Simulation summary

tetragonal Cd2SSe [P4/mmm]
functional: LDA
volume: 20 Å³/atom

monoclinic MgCdZn2O4 [Pm]
functional: HSE06@PBE
computed smallest direct gap: 2.427 eV